According to r²SCAN, Ga2Ni2LaMg(11-20) (No. 164) (4.2 Å thick) has a surface energy σ of 1.22 J/m2.

At the r2SCAN+rVV10 level, a 2D form of CoSBr (No. 12) (2 monolayers) shows an avg. NN distance r_NN of 2.280 Å, a vertical height h between the lowest and highest atoms of 8.733 Å and an average interlayer distance d of 5.864 Å.